Calculated properties

hybrid DFT (HSE06) predicts that substitutional Li on the Ga site next to substitutional Si on the Ga site in β-Ga2O3 (space group C2/m) (charge +1, spin 1, on the Ga site with 4 O at a mean 1.84 Å and the Ga site with 4 O at a mean 1.84 Å, about C1 symmetry, nucleus: Ga with 6 O at 1.93 to 2.07 Å, 2.03 Å from the atom with the most spin) has a quadrupole coupling eQVzz/h of ⁶⁹Ga of 13.7 MHz, a field-gradient asymmetry η of 0.64, a net spin on the atom (in its Voronoi cell) of -0.007 electrons, a net s spin on the atom (in its PAW sphere) of -0.004 electrons and a net p spin on the atom (in its PAW sphere) of -0.007 electrons.